Task: estimate the hybrid DFT (HSE06) result for a Ti vacancy in a stack of monoclinic HfO2(010) between TiN(001) electrodes with 3.7 more O per nm² (4.2 Å inside the electrode from interface 1, at a site bonded to 6 N, 9.4×10¹³ per cm²) (remark: one site in one model; a hybrid's energy for a metal is a doubtful reference; not checked against measurements).
Answer: formation energy at the electrode's Fermi level (against hcp Ti) 2.81 eV